Computed values

| Compound | Case | Theory | Remark | Nuclear quadrupole interaction constant C_Q(¹¹⁵In) [MHz] |
|---|---|---|---|---|
| amorphous InGaZnO4 of low density (4.75 g/cm³) | In atom (bonded to 5 O at 2.00 to 2.43 Å), defect-free, quenched sample 6 | LAK on r2SCAN geometries | such values missed their lab check, which had only other elements; a learned potential made the glass | -340 |